Calculated properties

[LAK on r²SCAN geometries] amorphous InGaZnO4, O atom (bonded to 2 In and 1 Ga; 3.02 Å from the defect) at an O vacancy holding one H (charge -1; as H on metal; the missing O was bonded to 2 Ga and 1 Zn; nearest metals Ga at 1.6 Å, Zn at 1.6 Å, Ga at 1.9 Å, Zn at 3.6 Å and Ga at 3.8 Å) (remark: such values missed their lab check; a learned potential made the glass; metals trap two of the electrons, and in HSE06 such forms are almost never as stable as charge +1; includes a lasting rearrangement of the glass): oxygen-17 quadrupolar coupling C_Q = 3.92 MHz